Compound & Symmetry & Functional & m$_{e}$* [m_e] \\
\hline
Pb2Zn2SSe3 & P3m1 & r2SCAN & 0.42 \\